First-principles data

Compound	Symmetry	Functional	Elastic constant C11 [GPa]	Elastic constant C12 [GPa]	Elastic constant C13 [GPa]	Elastic constant C33 [GPa]	Elastic constant C44 [GPa]
CClN	I4mm	PET-MAD-S 1.6+D3(BJ) (machine-learned potential)	7.48	6.69	0.02	54.71	-1.70